Relaxed structures from a DFT study of interstitial Ca at the Frank partial of interstitial type in Si (Fd-3m)

They can include metastable forms and reference structures, such as a clean host or a free molecule. Learned potentials proposed many of the starting structures, and made any amorphous part.

The defect in the dipole's cell (CaSi624), relaxed in r2SCAN:
625
Lattice="20.0514 -20.3168 -0.0005 20.2121 20.3168 -0.0013 0 0 15.3992" pbc="T T T"
Si 25.367 -12.402 0.017
Si 25.381 -10.06 0.045
Si 18.655 -9.762 0.026
Si 14.147 -9.129 0.021
Si 20.899 -9.027 0.036
Si 30.19 4.375 0.047
Si 30.07 6.708 0.008
Si 18.81 9.019 0.033
Si 25.597 9.193 0.01
Si 21.058 9.77 0.018
Si 14.331 10.051 0.046
Si 14.34 12.396 0.009
Si 27.666 -9.535 0.079
Si 27.658 -7.155 0.08
Si 14.149 -6.746 0.051
Si 20.915 -6.684 0.066
Si 29.921 -6.58 0.073
Si 23.187 -6.017 0.071
Si 16.385 -5.886 0.067
Si 29.936 -4.182 0.067
Si 23.229 -3.657 0.1
Si 16.394 -3.51 0.11
Si 25.493 -2.967 0.107
Si 11.805 -2.804 0.123
Si 18.674 -2.738 0.11
Si 21.068 2.742 0.109
Si 23.358 3.52 0.108
Si 16.467 3.601 0.126
Si 23.355 5.904 0.061
Si 16.51 5.976 0.087
Si 9.788 6.553 0.12
Si 18.79 6.667 0.069
Si 25.584 6.796 0.055
Si 12.054 7.131 0.103
Si 12.049 9.51 0.077
Si 25.526 -0.607 0.241
Si 18.726 -0.366 0.168
Si 21.007 0.369 0.157
Si 14.179 2.891 0.156
Si 9.767 4.159 0.172
Si 14.179 0.472 0.269
Si 28.176 3.15 0.262
Si 11.917 -0.293 0.425
Si 29.42 1.021 0.891
Si 8.296 -1.332 1.48
Si 6.008 -1.132 1.609
Si 33.628 1.173 1.626
Si 35.759 -1.92 1.746
Si 33.625 -1.088 1.677
Si 5.947 1.128 1.668
Si 19.738 -19.145 1.785
Si 3.836 1.955 1.759
Si 37.804 1.984 1.785
Si 22.127 16.01 1.845
Si 22.077 18.352 1.751
Si 19.928 19.161 1.775
Si 24.126 -16.064 1.881
Si 17.573 -15.989 1.872
Si 19.768 -15.201 1.877
Si 26.452 -13.258 1.941
Si 13.138 -13.11 1.92
Si 19.768 -12.87 1.914
Si 15.314 -12.179 1.922
Si 22.003 -12.145 1.926
Si 15.302 -9.832 1.947
Si 10.824 -9.544 1.919
Si 10.863 -7.17 1.905
Si 6.386 -4.755 1.853
Si 33.32 -4.726 1.889
Si 35.611 -4.231 1.867
Si 8.505 -3.625 1.851
Si 31.41 1.632 1.947
Si 6.371 4.735 1.903
Si 33.426 4.904 1.926
Si 28.862 7.264 1.94
Si 22.209 9.03 1.945
Si 28.896 9.635 1.923
Si 24.434 9.896 1.932
Si 17.71 12.154 1.915
Si 24.438 12.254 1.894
Si 19.943 12.884 1.9
Si 26.618 13.237 1.88
Si 13.252 13.261 1.929
Si 19.934 15.217 1.861
Si 28.75 -10.451 2.008
Si 22.024 -9.81 1.958
Si 24.302 -9.184 1.972
Si 17.527 -8.998 1.956
Si 31.004 -7.506 1.99
Si 24.324 -6.82 1.994
Si 17.535 -6.641 1.989
Si 26.61 -6.199 2.01
Si 12.987 -6.016 1.981
Si 19.795 -5.878 1.995
Si 26.646 -3.785 2.023
Si 12.973 -3.583 2.038
Si 19.828 -3.515 2.029
Si 28.932 -3.114 2.03
Si 22.117 -2.793 2.027
Si 15.236 -2.732 2.043
Si 24.518 2.724 2.024
Si 19.908 3.526 2.029
Si 31.305 3.912 2.047
Si 19.935 5.89 1.995
Si 26.736 6.097 1.999
Si 13.122 6.198 2.03
Si 22.199 6.666 1.981
Si 15.401 6.822 2.008
Si 8.705 7.488 2.029
Si 15.421 9.185 1.972
Si 17.695 9.818 1.954
Si 10.965 10.432 2.001
Si 22.149 -0.411 2.089
Si 24.427 0.316 2.093
Si 17.577 0.42 2.099
Si 17.615 2.796 2.05
Si 10.802 3.152 2.13
Si 26.76 3.671 2.085
Si 13.083 3.793 2.071
Si 15.311 -0.34 2.163
Si 10.877 0.718 2.426
Si 29.028 -0.664 2.508
Si 8.824 -0.064 3.343
Si 5.03 -1.92 3.557
Si 30.965 0.1 3.647
Si 7.148 1.596 3.587
Si 34.611 1.946 3.598
Si 20.749 -18.343 3.713
Si 32.6 -1.573 3.688
Si 2.874 -1.157 3.663
Si 36.792 -1.139 3.679
Si 2.835 1.155 3.686
Si 36.772 1.177 3.691
Si 18.889 18.36 3.691
Si 20.841 -16.001 3.797
Si 23.058 -15.266 3.809
Si 16.508 -15.217 3.816
Si 23.091 -12.953 3.847
Si 16.455 -12.893 3.842
Si 18.665 -12.092 3.846
Si 11.968 -10.194 3.85
Si 7.576 -7.677 3.816
Si 9.713 -6.52 3.82
Si 5.18 -4.208 3.768
Si 9.729 -4.134 3.8
Si 32.254 -3.861 3.819
Si 7.454 3.878 3.823
Si 34.561 4.243 3.831
Si 32.145 7.766 3.844
Si 27.747 10.281 3.848
Si 21.058 12.111 3.828
Si 23.268 12.925 3.815
Si 16.617 12.963 3.833
Si 23.226 15.247 3.775
Si 16.638 15.28 3.793
Si 18.854 16.015 3.78
Si 25.37 -12.398 3.866
Si 25.386 -10.055 3.894
Si 18.666 -9.751 3.877
Si 27.671 -9.528 3.928
Si 14.132 -9.142 3.875
Si 20.914 -9.007 3.886
Si 27.666 -7.146 3.93
Si 14.143 -6.754 3.904
Si 20.937 -6.657 3.915
Si 29.928 -6.557 3.921
Si 23.216 -5.971 3.922
Si 16.379 -5.891 3.917
Si 29.938 -4.152 3.936
Si 23.26 -3.594 3.95
Si 23.348 3.523 3.943
Si 29.966 4.285 3.914
Si 23.349 5.909 3.91
Si 16.511 5.975 3.935
Si 29.989 6.65 3.884
Si 18.791 6.666 3.917
Si 25.571 6.82 3.914
Si 12.055 7.131 3.95
Si 18.811 9.018 3.88
Si 25.588 9.207 3.869
Si 12.051 9.51 3.921
Si 21.058 9.769 3.866
Si 14.332 10.052 3.892
Si 14.341 12.397 3.853
Si 16.39 -3.513 3.96
Si 25.55 -2.885 3.962
Si 11.804 -2.804 3.974
Si 18.668 -2.738 3.957
Si 18.709 -0.366 4.015
Si 20.979 0.372 3.993
Si 21.06 2.745 3.956
Si 14.18 2.888 4.003
Si 27.932 2.874 3.998
Si 16.468 3.6 3.973
Si 9.768 4.158 4.021
Si 9.789 6.552 3.968
Si 25.544 -0.46 4.06
Si 14.181 0.471 4.117
Si 27.806 0.341 4.218
Si 11.918 -0.293 4.274
Si 8.292 -1.332 5.332
Si 6.004 -1.132 5.461
Si 5.947 1.128 5.519
Si 33.691 1.164 5.55
Si 19.721 -19.147 5.63
Si 35.87 -1.946 5.643
Si 33.775 -1.099 5.613
Si 31.404 1.357 5.586
Si 3.836 1.954 5.61
Si 37.782 1.981 5.631
Si 22.07 18.352 5.592
Si 19.918 19.158 5.612
Si 24.126 -16.065 5.731
Si 17.587 -15.993 5.73
Si 19.778 -15.203 5.732
Si 6.384 -4.752 5.705
Si 33.335 -4.737 5.74
Si 35.628 -4.246 5.723
Si 8.504 -3.623 5.702
Si 33.331 4.804 5.745
Si 24.433 12.26 5.749
Si 19.945 12.883 5.749
Si 26.614 13.242 5.734
Si 19.935 15.216 5.709
Si 22.127 16.011 5.694
Si 26.453 -13.259 5.789
Si 13.101 -13.187 5.758
Si 19.771 -12.872 5.765
Si 15.284 -12.217 5.767
Si 22.003 -12.146 5.775
Si 15.287 -9.861 5.793
Si 22.023 -9.812 5.807
Si 10.819 -9.542 5.772
Si 24.298 -9.188 5.82
Si 17.515 -9.012 5.804
Si 31.012 -7.511 5.828
Si 10.862 -7.17 5.756
Si 24.317 -6.825 5.843
Si 17.528 -6.652 5.836
Si 12.985 -6.016 5.832
Si 19.79 -5.883 5.843
Si 31.21 3.677 5.773
Si 6.37 4.734 5.751
Si 19.932 5.891 5.846
Si 26.732 6.075 5.837
Si 22.194 6.666 5.832
Si 28.839 7.273 5.806
Si 22.206 9.031 5.797
Si 15.424 9.183 5.819
Si 28.891 9.641 5.782
Si 17.697 9.817 5.802
Si 24.427 9.905 5.788
Si 10.968 10.427 5.842
Si 17.711 12.154 5.761
Si 13.262 13.253 5.779
Si 28.752 -10.454 5.855
Si 26.598 -6.211 5.856
Si 26.631 -3.801 5.877
Si 12.972 -3.583 5.889
Si 19.82 -3.52 5.875
Si 28.908 -3.156 5.899
Si 22.107 -2.792 5.876
Si 15.234 -2.732 5.893
Si 22.113 -0.415 5.915
Si 24.371 0.345 5.946
Si 24.485 2.745 5.885
Si 17.613 2.796 5.901
Si 19.904 3.527 5.879
Si 26.739 3.635 5.9
Si 13.086 3.79 5.919
Si 13.125 6.192 5.875
Si 15.404 6.82 5.856
Si 8.706 7.485 5.877
Si 15.307 -0.339 6.015
Si 17.572 0.421 5.95
Si 10.803 3.151 5.98
Si 28.819 -0.702 6.17
Si 10.878 0.717 6.275
Si 8.825 -0.063 7.192
Si 5.017 -1.918 7.407
Si 30.782 0.035 7.383
Si 7.149 1.596 7.436
Si 32.516 -1.583 7.493
Si 2.857 -1.158 7.515
Si 2.828 1.154 7.532
Si 34.637 1.951 7.504
Si 20.74 -18.347 7.559
Si 5.178 -4.205 7.62
Si 36.866 -1.14 7.561
Si 36.792 1.173 7.562
Si 23.224 15.249 7.628
Si 16.647 15.269 7.649
Si 18.862 16.011 7.633
Si 18.944 18.354 7.561
Si 20.844 -16.006 7.65
Si 23.059 -15.269 7.661
Si 16.486 -15.22 7.653
Si 23.088 -12.957 7.696
Si 16.448 -12.898 7.685
Si 25.367 -12.404 7.714
Si 18.659 -12.097 7.691
Si 11.968 -10.213 7.691
Si 25.381 -10.063 7.742
Si 18.66 -9.757 7.724
Si 14.129 -9.151 7.72
Si 20.907 -9.014 7.734
Si 7.573 -7.673 7.669
Si 9.711 -6.519 7.67
Si 9.729 -4.133 7.65
Si 32.257 -3.881 7.662
Si 7.453 3.878 7.672
Si 29.985 4.183 7.709
Si 34.531 4.246 7.658
Si 30.006 6.576 7.697
Si 32.137 7.741 7.681
Si 18.81 9.019 7.733
Si 25.588 9.198 7.716
Si 21.058 9.767 7.721
Si 14.336 10.044 7.74
Si 27.74 10.285 7.699
Si 21.055 12.111 7.681
Si 14.35 12.388 7.702
Si 23.264 12.928 7.67
Si 16.625 12.954 7.686
Si 27.666 -9.541 7.775
Si 27.66 -7.163 7.773
Si 14.142 -6.761 7.751
Si 20.927 -6.665 7.763
Si 29.929 -6.598 7.76
Si 23.204 -5.984 7.771
Si 16.377 -5.895 7.765
Si 29.946 -4.209 7.773
Si 23.241 -3.609 7.797
Si 16.388 -3.516 7.809
Si 25.523 -2.906 7.808
Si 11.803 -2.803 7.824
Si 18.666 -2.74 7.806
Si 20.982 0.373 7.843
Si 21.051 2.747 7.811
Si 27.907 2.818 7.811
Si 23.33 3.529 7.804
Si 16.472 3.601 7.827
Si 23.343 5.912 7.765
Si 16.512 5.976 7.787
Si 9.789 6.549 7.817
Si 18.791 6.667 7.77
Si 25.57 6.805 7.754
Si 12.057 7.12 7.793
Si 12.056 9.495 7.759
Si 25.458 -0.481 7.89
Si 18.71 -0.368 7.864
Si 27.683 0.282 7.938
Si 14.181 2.891 7.856
Si 9.767 4.156 7.87
Si 14.177 0.472 7.968
Si 11.916 -0.292 8.124
Si 8.291 -1.331 9.179
Si 6.003 -1.132 9.308
Si 33.736 -1.101 9.404
Si 5.946 1.128 9.367
Si 33.598 1.165 9.395
Si 31.287 1.332 9.36
Si 19.734 -19.148 9.489
Si 35.84 -1.941 9.469
Si 3.834 1.952 9.456
Si 37.799 1.979 9.492
Si 22.128 16.012 9.549
Si 22.077 18.353 9.461
Si 19.928 19.159 9.492
Si 24.126 -16.068 9.582
Si 17.573 -15.995 9.571
Si 19.767 -15.207 9.576
Si 26.45 -13.264 9.638
Si 13.103 -13.184 9.599
Si 19.763 -12.877 9.611
Si 15.283 -12.215 9.612
Si 21.996 -12.155 9.623
Si 15.287 -9.861 9.64
Si 10.819 -9.554 9.612
Si 10.862 -7.177 9.601
Si 33.338 -4.75 9.584
Si 6.383 -4.75 9.556
Si 35.627 -4.246 9.568
Si 8.503 -3.622 9.552
Si 31.23 3.657 9.598
Si 6.37 4.73 9.601
Si 33.328 4.811 9.584
Si 28.856 7.235 9.621
Si 28.897 9.614 9.612
Si 24.431 9.896 9.638
Si 17.711 12.152 9.617
Si 24.434 12.255 9.599
Si 19.944 12.883 9.602
Si 13.265 13.24 9.622
Si 26.612 13.244 9.585
Si 19.936 15.215 9.564
Si 28.75 -10.463 9.703
Si 22.013 -9.822 9.655
Si 24.287 -9.206 9.668
Si 17.514 -9.013 9.652
Si 31.025 -7.565 9.653
Si 24.303 -6.847 9.69
Si 17.526 -6.654 9.685
Si 26.581 -6.246 9.698
Si 12.985 -6.02 9.678
Si 19.787 -5.887 9.692
Si 26.612 -3.847 9.711
Si 12.972 -3.586 9.737
Si 19.814 -3.524 9.726
Si 28.889 -3.249 9.707
Si 22.099 -2.801 9.728
Si 15.234 -2.734 9.742
Si 28.889 -0.804 9.693
Si 24.486 2.736 9.733
Si 19.912 3.527 9.741
Si 26.741 3.617 9.722
Si 19.935 5.891 9.701
Si 26.739 6.057 9.672
Si 13.122 6.197 9.729
Si 22.2 6.661 9.693
Si 15.403 6.819 9.708
Si 8.703 7.479 9.726
Si 22.208 9.027 9.652
Si 15.422 9.182 9.671
Si 17.695 9.816 9.655
Si 10.973 10.392 9.681
Si 22.1 -0.422 9.775
Si 24.354 0.338 9.805
Si 17.571 0.42 9.799
Si 17.617 2.796 9.757
Si 10.802 3.152 9.83
Si 13.083 3.793 9.771
Si 15.307 -0.339 9.863
Si 10.878 0.718 10.126
Si 8.824 -0.064 11.041
Si 30.77 -0.069 11.183
Si 5.031 -1.918 11.261
Si 32.555 -1.605 11.314
Si 7.149 1.597 11.286
Si 34.609 1.945 11.329
Si 20.752 -18.345 11.413
Si 2.876 -1.155 11.371
Si 36.798 -1.142 11.417
Si 2.839 1.156 11.386
Si 36.769 1.173 11.402
Si 18.894 18.358 11.417
Si 20.837 -16.005 11.497
Si 23.054 -15.272 11.509
Si 16.484 -15.221 11.498
Si 23.084 -12.961 11.545
Si 16.445 -12.899 11.531
Si 18.657 -12.099 11.54
Si 11.97 -10.206 11.537
Si 9.713 -6.522 11.514
Si 5.179 -4.205 11.472
Si 9.73 -4.135 11.497
Si 32.25 -3.899 11.496
Si 27.758 0.132 11.477
Si 7.453 3.878 11.524
Si 30.016 4.199 11.537
Si 34.53 4.243 11.495
Si 30.02 6.588 11.53
Si 32.148 7.751 11.523
Si 27.752 10.271 11.535
Si 21.056 12.112 11.532
Si 27.79 12.634 11.51
Si 23.266 12.927 11.519
Si 16.618 12.958 11.538
Si 23.225 15.248 11.479
Si 16.643 15.274 11.499
Si 18.857 16.013 11.484
Si 25.363 -12.412 11.564
Si 25.374 -10.074 11.59
Si 18.657 -9.76 11.573
Si 27.658 -9.553 11.624
Si 14.131 -9.149 11.567
Si 20.904 -9.02 11.583
Si 27.656 -7.18 11.619
Si 14.143 -6.76 11.599
Si 20.923 -6.671 11.613
Si 29.943 -6.681 11.575
Si 23.201 -5.998 11.619
Si 16.377 -5.895 11.615
Si 29.95 -4.331 11.557
Si 23.235 -3.623 11.645
Si 25.524 -2.944 11.647
Si 27.964 2.815 11.61
Si 23.358 5.898 11.624
Si 16.51 5.976 11.638
Si 18.79 6.667 11.621
Si 25.587 6.791 11.597
Si 18.809 9.019 11.585
Si 25.597 9.189 11.565
Si 12.051 9.506 11.623
Si 21.057 9.77 11.57
Si 14.333 10.045 11.593
Si 14.343 12.388 11.555
Si 16.387 -3.516 11.659
Si 11.805 -2.804 11.672
Si 18.665 -2.742 11.657
Si 25.469 -0.524 11.724
Si 18.701 -0.37 11.714
Si 20.969 0.369 11.695
Si 21.071 2.741 11.673
Si 14.179 2.891 11.706
Si 23.372 3.509 11.675
Si 16.468 3.601 11.677
Si 9.767 4.157 11.721
Si 9.788 6.551 11.669
Si 12.054 7.128 11.651
Si 14.181 0.472 11.819
Si 11.919 -0.292 11.974
Si 29.311 -1.141 12.848
Si 8.298 -1.332 13.031
Si 31.361 1.382 13.096
Si 6.011 -1.131 13.162
Si 5.951 1.129 13.219
Si 33.641 1.164 13.25
Si 19.73 -19.146 13.331
Si 35.782 -1.935 13.348
Si 33.66 -1.101 13.29
Si 3.84 1.955 13.31
Si 37.794 1.982 13.328
Si 22.074 18.353 13.302
Si 19.924 19.16 13.329
Si 24.125 -16.064 13.432
Si 17.569 -15.992 13.42
Si 19.763 -15.206 13.427
Si 13.108 -13.171 13.446
Si 10.863 -7.17 13.449
Si 6.387 -4.756 13.403
Si 33.331 -4.75 13.425
Si 35.619 -4.244 13.419
Si 8.506 -3.625 13.4
Si 33.344 4.823 13.426
Si 24.437 12.254 13.446
Si 26.618 13.237 13.43
Si 19.933 15.217 13.414
Si 22.126 16.012 13.397
Si 26.45 -13.26 13.49
Si 19.761 -12.877 13.462
Si 15.29 -12.211 13.46
Si 21.995 -12.157 13.473
Si 15.289 -9.856 13.49
Si 22.011 -9.825 13.506
Si 10.827 -9.544 13.46
Si 24.286 -9.211 13.518
Si 17.516 -9.013 13.502
Si 31.008 -7.525 13.538
Si 24.3 -6.855 13.541
Si 17.527 -6.652 13.535
Si 26.58 -6.252 13.549
Si 12.988 -6.016 13.528
Si 19.788 -5.889 13.543
Si 28.909 -3.392 13.46
Si 31.243 3.69 13.453
Si 6.369 4.734 13.452
Si 19.935 5.89 13.548
Si 26.769 6.09 13.533
Si 22.199 6.665 13.536
Si 28.891 7.253 13.469
Si 22.209 9.03 13.497
Si 15.42 9.185 13.523
Si 28.903 9.628 13.461
Si 17.694 9.819 13.505
Si 24.434 9.896 13.483
Si 17.708 12.155 13.467
Si 19.942 12.885 13.452
Si 13.256 13.243 13.477
Si 28.748 -10.456 13.557
Si 26.6 -3.859 13.569
Si 12.974 -3.583 13.587
Si 19.817 -3.525 13.576
Si 22.106 -2.812 13.581
Si 15.236 -2.732 13.593
Si 22.102 -0.431 13.61
Si 24.543 2.699 13.618
Si 17.614 2.796 13.604
Si 19.907 3.526 13.586
Si 26.845 3.648 13.594
Si 13.083 3.794 13.622
Si 13.121 6.199 13.581
Si 15.401 6.822 13.559
Si 8.704 7.484 13.578
Si 10.966 10.42 13.551
Si 15.311 -0.339 13.717
Si 24.371 0.257 13.712
Si 17.578 0.42 13.655
Si 10.802 3.153 13.681
Si 10.879 0.719 13.975
Ca 27.407 0.773 14.154
Si 30.494 -0.154 14.604
Si 8.827 -0.063 14.892
Si 5.027 -1.92 15.107
Si 7.152 1.597 15.138
Si 32.369 -1.572 15.168
Si 2.87 -1.157 15.216
Si 2.834 1.156 15.233
Si 34.651 1.971 15.156
Si 20.747 -18.343 15.259
Si 20.839 -16.002 15.347
Si 5.181 -4.208 15.318
Si 9.73 -4.136 15.348
Si 32.247 -3.888 15.341
Si 36.822 -1.136 15.25
Si 36.798 1.179 15.252
Si 23.226 15.247 15.326
Si 18.853 16.014 15.333
Si 18.91 18.357 15.258
Si 23.056 -15.267 15.36
Si 16.483 -15.215 15.352
Si 23.087 -12.954 15.396
Si 16.446 -12.894 15.385
Si 18.657 -12.099 15.392
Si 11.986 -10.167 15.391
Si 7.579 -7.684 15.361
Si 9.714 -6.524 15.366
Si 7.453 3.88 15.373
Si 34.524 4.262 15.353
Si 32.195 7.806 15.384
Si 27.753 10.27 15.388
Si 21.056 12.112 15.379
Si 23.267 12.926 15.366
Si 16.616 12.962 15.388
Si 16.636 15.278 15.35
